SnGe2O4 (Pmc21) by MACE-MPA-0 (machine-learned potential) → bulk modulus K 63 GPa
TaV2C (Cmcm) by MACE-MPA-0 (machine-learned potential) → bulk modulus K 219 GPa
ordered Ta0.375Nb0.625N (P-6m2), 19% unlike-species pairs, P-6m2 ordering by MACE-MPA-0 (machine-learned potential) → bulk modulus K 405 GPa
CoNb6 (I4/mmm) by SevenNet-l3i5 (machine-learned potential) → bulk modulus K 175 GPa